Compound, Space group, Functional, Remark, Mixing enthalpy with respect to P4/mmm KLaMg₂O₄ and P4/mmm RbLaMg₂O₄ [meV atom⁻¹]
tetragonal RbKLa₂Mg₄O₈, I4/mmm, DFT-PBE, doubtful: it includes the strain energy of another functional's geometry, 2.575